Simulation summary

Crystal	Theory	Remark	0 K dissociation energy [eV]
dissociation of gaseous V(NH2)2⁻ into V(NH2) and NH2⁻	ωB97M-V//ωB97X-D3(BJ)	not checked against measurements; a ground state's spin is unsure; the ion may have a lower form	3.29